AFQMC on cohesion (with the RPA's size correction) gives monoclinic Ca3SiBr2 (#12) a cohesive energy by AFQMC of 3.54 eV per atom and a share of the cohesive energy that comes from correlation of 32 %.

AFQMC on cohesion (with the RPA's size correction) gives rhombohedral ZnGaPS (#160) a cohesive energy by AFQMC of 3.457 eV per atom and a share of the cohesive energy that comes from correlation of 42 %.

AFQMC on cohesion (with the RPA's size correction) predicts that Ba2MgMoO6 (Fm-3m) has a cohesive energy by AFQMC of 5.72 eV per atom and a share of the cohesive energy that comes from correlation of 45.5 %.

AFQMC on cohesion (with the RPA's size correction) gives Li2CaGeO4 (I-42m) a cohesive energy by AFQMC of 5.01 eV per atom and a share of the cohesive energy that comes from correlation of 34.8 %.

AFQMC on cohesion (with the RPA's size correction) gives orthorhombic LiCaP (#62) a cohesive energy by AFQMC of 3.48 eV per atom and a share of the cohesive energy that comes from correlation of 38 %.

AFQMC on cohesion (with the RPA's size correction) gives ZnGa2GeAs4 (I-42m) a cohesive energy by AFQMC of 3.201 eV per atom and a share of the cohesive energy that comes from correlation of 52 %.

AFQMC on cohesion (with the RPA's size correction) predicts that KBaI3 (R3c) has a cohesive energy by AFQMC of 3.303 eV per atom and a share of the cohesive energy that comes from correlation of 25 %.

AFQMC on cohesion (with the RPA's size correction) predicts that tetragonal CuAlGeSe4 (#82) has a cohesive energy by AFQMC of 3.70 eV per atom and a share of the cohesive energy that comes from correlation of 46.6 %.

AFQMC on cohesion (with the RPA's size correction) gives rhombohedral CsBaF3 (#161) a cohesive energy by AFQMC of 4.645 eV per atom and a share of the cohesive energy that comes from correlation of 28 %.

AFQMC on cohesion (with the RPA's size correction) predicts that K2LiBO3 (C2) has a cohesive energy by AFQMC of 4.78 eV per atom and a share of the cohesive energy that comes from correlation of 32 %.

AFQMC on cohesion (with the RPA's size correction) predicts that monoclinic ordered CaSiAs0.5P1.5 (#5) has a cohesive energy by AFQMC of 4.08 eV per atom and a share of the cohesive energy that comes from correlation of 43.3 %.

AFQMC on cohesion (with the RPA's size correction) predicts that orthorhombic CaCd3O4 (#65) has a cohesive energy by AFQMC of 3.80 eV per atom and a share of the cohesive energy that comes from correlation of 46 %.

AFQMC on cohesion (with the RPA's size correction) gives KSi2N3 (Cmc21) a cohesive energy by AFQMC of 5.27 eV per atom and a share of the cohesive energy that comes from correlation of 40.6 %.

AFQMC on cohesion (with the RPA's size correction) gives tetragonal Sr2ZnP2 (#139) a cohesive energy by AFQMC of 3.309 eV per atom and a share of the cohesive energy that comes from correlation of 41 %.

AFQMC on cohesion (with the RPA's size correction) predicts that MgGa2Se4 (I-4) has a cohesive energy by AFQMC of 3.51 eV per atom and a share of the cohesive energy that comes from correlation of 39 %.

AFQMC on cohesion (with the RPA's size correction) predicts that triclinic lithium cadmium borate (LiCdBO3) (#2) has a cohesive energy by AFQMC of 5.01 eV per atom and a share of the cohesive energy that comes from correlation of 31 %.